According to r²SCAN+U, the lanthanum uranium molybdenum oxide LaUMoO6 (P-31c, no. 163) has a volume of 15.2 Å³/atom. At the DFT-r2SCAN level, the palladium copper silicide PdCu4Si (C2/m, no. 12) shows a formation energy of -0.14 eV/atom. At the DFT-r2SCAN level, NbCoAl5 intermetallic (P4/mmm, no. 123) shows a quadrupole coupling size (Co) of 30.3 MHz and a highest NQR line (Co) of 6.50 MHz. According to DFT-r2SCAN, Ta3Ni2Pt3 intermetallic (Immm, no. 71) has an absorption of a small sphere in water (400 to 700 nm) of 12 μm²/μm³ and an absorption of a small sphere in water (700 to 1350 nm) of 4.4 μm²/μm³.